the lanthanum titanium scandium oxide LaTi2ScO6 (Cm) was studied in DFT-PBEsol, where its mean Sc-site bond distance (CN = 2) equals 2.096 Å.